DFT results

formula; case; theory; remark; free-surface segregation energy from a substitutional site in bulk Al (negative if bound) (solute left where the cleavage finds it) [eV]
Cd segregated at the Σ5 (210)[001] symmetric tilt grain boundary in fcc Al; 0.89 nm² per solute atom; r2SCAN; not checked against measurements; -0.85